crystal; space group; theory; result
ScMgZr; P4/nmm, No. 129; r2SCAN; "Sc 3d orbital occupancy per atom 1.9; centroid of the occupied Sc 3d PDOS (EF = 0) -0.95 eV; Zr 4d orbital occupancy per atom 3.2; centroid of the occupied Zr 4d PDOS (EF = 0) -1.25 eV"
Ti4V2Mo; R-3m, No. 166; r2SCAN; "Ti 3d orbital occupancy per atom 2.9; centroid of the occupied Ti 3d PDOS (EF = 0) -1.44 eV; V 3d orbital occupancy per atom 3.9; centroid of the occupied V 3d PDOS (EF = 0) -1.40 eV; Mo 4d orbital occupancy per atom 5.6; centroid of the occupied Mo 4d PDOS (EF = 0) -1.67 eV"
Pt3In2Bi; Cmcm, No. 63; r2SCAN; "Bi 6s orbital occupancy per atom 1.8; centroid of the occupied Bi 6s PDOS (EF = 0) -11.20 eV; Bi 6p orbital occupancy per atom 3.0; centroid of the occupied Bi 6p PDOS (EF = 0) -3.87 eV"
La2CuGa10; I4/mmm; r2SCAN; "Ga 4s orbital occupancy per atom 1.0; centroid of the occupied Ga 4s PDOS (EF = 0) -7.02 eV; Ga 4p orbital occupancy per atom 2.1; centroid of the occupied Ga 4p PDOS (EF = 0) -3.86 eV"
SrIr2GeSi; P4/nmm; r2SCAN; "Si 3p orbital occupancy per atom 2.9; centroid of the occupied Si 3p PDOS (EF = 0) -4.23 eV"
Mn5Ir; C2/m, No. 12; r2SCAN; "Mn 3d orbital occupancy per atom 5.6; centroid of the occupied Mn 3d PDOS (EF = 0) -3.39 eV; Ir 5d orbital occupancy per atom 8.2; centroid of the occupied Ir 5d PDOS (EF = 0) -3.25 eV"
FePd8Al2; C2/m, No. 12; r2SCAN; "Fe 3d orbital occupancy per atom 6.3; centroid of the occupied Fe 3d PDOS (EF = 0) -3.87 eV; Pd 4d orbital occupancy per atom 9.4; centroid of the occupied Pd 4d PDOS (EF = 0) -2.97 eV; Al 3p orbital occupancy per atom 2.0; centroid of the occupied Al 3p PDOS (EF = 0) -4.02 eV"
V3WMn2; P4/mmm, No. 123; r2SCAN; "V 3d orbital occupancy per atom 3.9; centroid of the occupied V 3d PDOS (EF = 0) -1.84 eV; W 5d orbital occupancy per atom 5.1; centroid of the occupied W 5d PDOS (EF = 0) -2.43 eV; Mn 3d orbital occupancy per atom 5.8; centroid of the occupied Mn 3d PDOS (EF = 0) -2.41 eV"